DFT results

## Ra<sub>2</sub>NpS<sub>4</sub> (Pbam)
r2SCAN+rVV10 results
distance to the convex hull: 48 meV atom⁻¹
energy of cohesion: 5.06 eV/atom
ρ: 6.27 g/cm^3
formation energy with SOC: -2.140 eV/atom

## MgSb<sub>3</sub> (Cmcm)
r2SCAN+rVV10 results
electric field gradient V<sub>zz</sub> at Mg: -0.67 ×10²¹ V/m²
Mg quadrupolar asymmetry parameter η<sub>Q</sub>: 0.48
magnitude of e²qQ/h at the Mg site: 3.20 MHz
highest-frequency Mg NQR line: 0.923 MHz

## Tl6MoO12 (R-3)
DFT-r2SCAN results
conduction-band effective mass: 0.19 m₀

## Rb<sub>3</sub>Cu<sub>2</sub>NiCl<sub>9</sub> (P-3m1)
r2SCAN+U results
ΔH<sub>f</sub>: -1.39 eV/atom

## PaPd6Cu (P4/mmm, No. 123)
DFT-r2SCAN results
3d orbital population per Cu atom (occupied states): 9.8
copper 3d band centre (filled states only, Fermi level at zero): -1.96 eV

## ZnNiAl<sub>4</sub>O<sub>8</sub> (R3m)
r2SCAN+U results
ΔH<sub>f</sub>: -2.86 eV/atom

## silver orthoperiodate (R-3c)
DFT-r2SCAN results
mean Bader effective charge Q<sub>B</sub> of Ag: 0.65 e
mean Bader effective charge Q<sub>B</sub> of I: 3.47 e
mean Bader effective charge Q<sub>B</sub> of O: -1.12 e

## Ba<sub>3</sub>Cu<sub>2</sub>Ga<sub>2</sub> (C2/m)
DFT-r2SCAN results
ρ: 5.25 g/cm^3

## Ag<sub>8</sub>Au<sub>2</sub>Zn<sub>3</sub> (P-1)
DFT-r2SCAN results
average volume of silver atoms by Bader partitioning: 18.0 Å^3
average volume of gold atoms by Bader partitioning: 20.4 Å^3
average volume of zinc atoms by Bader partitioning: 14.0 Å^3

## C<sub>12</sub>H<sub>23</sub>NO<sub>6</sub> (P1)
r2SCAN+rVV10 results
ΔH<sub>f</sub>: -0.43 eV/atom

## Ba<sub>3</sub>Ga(BO<sub>3</sub>)<sub>3</sub> (R-3)
r2SCAN shifted to the HSE06 gap results
RI (long-wavelength limit): 1.77
electronic dielectric constant: 3.15
real refractive index (589 nm): 1.79
static electronic birefringence: 0.001
birefringence Δn at 589 nm: 0.001
Abbe number V<sub>d</sub>: 59

## Sr2PdPt4Ge3 (P-4m2)
DFT-r2SCAN results
absorption cross section per unit volume of a small sphere in water from 400 to 700 nm: 24 μm²/μm³
absorption cross section per unit volume of a small sphere in water from 700 to 1350 nm: 6.7 μm²/μm³

## Ag<sub>2</sub>GaAl<sub>2</sub> (R-3m)
DFT-r2SCAN results
450 nm reflectance: 83 %
550 nm reflectance: 81 %
633 nm reflectance: 81 %
650 nm reflectance: 80 %

## C9H13NO2S (P21)
r2SCAN+rVV10 results
compression modulus: 13 GPa

## Ba2MnTe2F2 (P-4m2)
r2SCAN+rVV10 shifted to the HSE06 gap results
RI (long-wavelength limit): 2.25
electronic dielectric constant: 5.05
real refractive index (589 nm): 2.40
static electronic birefringence: 0.110
birefringence Δn at 589 nm: 0.169
Abbe number V<sub>d</sub>: 9.3

## La<sub>3</sub>Mg<sub>2</sub>Au<sub>3</sub>Al (Amm2)
DFT-r2SCAN results
rigidity modulus: 23.7 GPa
modulus of elasticity in tension: 63.5 GPa
negative ratio of transverse to axial strain: 0.34
ρ: 8.09 g/cm^3
hydrostatic bulk modulus: 65.9 GPa
Ranganathan–Ostoja-Starzewski anisotropy index: 0.78